Computed values

KAs4O6Cl (space group No. 191), As-site Ge, substitution level 1/12; GGA-PBE; calculated max. energy gap near EF 1.822 eV; calculated gap between the highest occupied and lowest unoccupied levels 0.654 eV
silver thallium telluride (AgTlTe) (space group No. 62), (010) surface, 9.9 Å thick layer; GGA-PBE; nearest-neighbor distance averaged over all atoms 2.908 Å; distance between the top and bottom atomic planes of the slab 7.904 Å; smallest interatomic separation 2.660 Å
hafnium titanium sulfide (HfTiS4) (space group No. 15), isolated sheet, 2 monolayers; PBE+D3(BJ); IP 6.02 eV
In2TeSe (space group No. 160), isolated sheet, 3 monolayers; PET-OMAD-S+D3(BJ) (machine-learned potential); cleavage energy Ecl 0.51 J/m²
intermetallic Pd5Cu2(100) surface (space group No. 12), 16.4 Å thick layer; GGA-PBEsol (remark: doubtful: it includes the strain energy of another functional's geometry); γ_surf 1.86 J/m²
CdHgSTe (space group No. 8); GGA-PBEsol (remark: doubtful); Voigt–Reuss–Hill shear modulus 12.71 GPa; E_VRH 35.00 GPa; Poisson's ratio (Voigt–Reuss–Hill average) 0.377; longitudinal sound speed in the polycrystalline material 3.116 km s⁻¹; aggregate shear-wave velocity VS 1.383 km s⁻¹; θD from elastic constants 150.3 K
nickel palladium silicide (NiPdSi2) (space group No. 31), (100) surface, 6.8 Å thick layer; GGA-PBEsol; work function 4.73 eV
dimanganese boride(101) surface (space group No. 140), 8.0 Å thick layer; GGA-PBE (remark: doubtful); γ_surf 3.53 J/m²
indium gallium nitride (InGa2N3) (space group No. 156), neutral antisite In on the Ga sublattice (site 4 of 4), simulation box of 36 atoms; HSE06@PBE; calculated max. energy gap near EF 1.573 eV; calculated gap between the highest occupied and lowest unoccupied levels 1.573 eV
SiGe5P8 (space group No. 6); GGA-PBE (remark: doubtful: the cell and its end members may not have kept one structure); mixing energy relative to Si3P4 and Ge3P4 in the P63/m structure 4.225 meV per atom
intermetallic Li3InGa (space group No. 160); RPBE; mean density of states in a window of roughly ±0.2 eV centred on EF 0.216 states/eV per atom; Voigt–Reuss–Hill shear modulus 24.95 GPa; E_VRH 58.98 GPa; stiffness matrix element C11 81.05 GPa; stiffness matrix element C12 11.68 GPa; stiffness matrix element C13 3.50 GPa
sodium iodide (space group No. 139), Na-site Hg, doped at 1 in 16, biaxially strained by -1.2% in the (001) plane; WC; M_tot per cell 0.926 μ_B; maximum local spin moment 0.394 μ_B
HfTi2Si3C6 (space group No. 8); GGA-PBE; calculated band gap Eg 1.19 eV
Ruddlesden-Popper Ba2ZrO4 (space group I4/mmm), neutral Ba vacancy, 35-atom cell; GGA-PBE; average outward movement of the atoms coordinating the defect site 0.175 Å; largest displacement of a host atom 0.278 Å
w-indium nitride(10-10) surface, 6.2 Å thick layer; optB88-vdW; IP 5.36 eV
nickel disilicide(100) surface (space group No. 140), 11.0 Å thick layer; SevenNet-l3i5 (machine-learned potential); γ_surf 0.98 J/m²